Task: estimate the DFT-r2SCAN result for a Zn atom (bonded to 5 O; 2.61 Å from the defect) at interstitial H (charge -1; as a hydroxyl; nearest metals In at 2.5 Å, In at 2.6 Å, Zn at 2.6 Å, Zn at 2.8 Å and In at 2.9 Å) in a-InGaZnO (In:Ga:Zn = 1:1:2) (remark: such values missed their lab check; a learned potential made the glass; metals trap two of the electrons, and in HSE06 such forms are almost never as stable as charge +1).
Answer: quadrupole coupling C_Q of ⁶⁷Zn 14.6 MHz and field-gradient asymmetry η 0.69